With B2GP-PLYP-D3(BJ)//ωB97X-D3(BJ), we obtain for the gas-phase dissociative electron attachment e⁻ + ZrPhCl3 → ZrCl3 + Ph⁻ (remark: not checked against measurements) a thermochemical threshold energy at 0 K of 2.54 eV.
With ωB97M-V//ωB97X-D3(BJ), we obtain for the CH2C⁺ + N + 2e⁻ channel in electron ionization of gaseous CH2CN (parent molecule: cyanomethyl radical) (remark: not checked against measurements) a thermochemical threshold energy at 0 K of 17.59 eV.
With ωB97M-V//ωB97X-D3(BJ), we obtain for the gas-phase dissociative ionization e⁻ + RhCp(cod) → Rh(cod)⁺ + Cp + 2 e⁻ (cod: 1,5-cyclooctadiene) (remark: not checked against measurements) a thermochemical threshold energy at 0 K of 9.88 eV.
Calculations on the gas-phase dissociative electron attachment e⁻ + GaMe3(SMe2) → GaMe2(SMe2) + CH3⁻ with PBE0-D3(BJ)//ωB97X-D3(BJ) (remark: not checked against measurements) yield a thermochemical threshold energy at 0 K of 3.23 eV.
With ωB97M-V//ωB97X-D3(BJ), we obtain for the gas-phase ion-pair formation e⁻ + Co(MeCp)H → CoH⁺ + MeCp⁻ + e⁻ (remark: not checked against measurements) a thermochemical threshold energy at 0 K of 9.58 eV.
With PBE0-D3(BJ)//ωB97X-D3(BJ), we obtain for the gas-phase dissociative electron attachment e⁻ + BH2(NEt2) → BH2⁻ + NEt2 (remark: not checked against measurements; a ground state's spin is unsure) a thermochemical threshold energy at 0 K of 5.04 eV.
With B2GP-PLYP-D3(BJ)//ωB97X-D3(BJ), we obtain for the gas-phase ion-pair formation e⁻ + GaMe(nBu) → GaMe⁺ + nBu⁻ + e⁻ (remark: not checked against measurements) a thermochemical threshold energy at 0 K of 9.12 eV.
Calculations on ion-pair production in the gas phase (e + MoS3 → MoS2⁺ + S⁻ + e) with CCSD(T)//ωB97X-D3(BJ) (remark: not checked against measurements; some of this molecule's thresholds have a large triples correction; spin-contaminated) yield a thermochemical threshold energy at 0 K of 10.28 eV.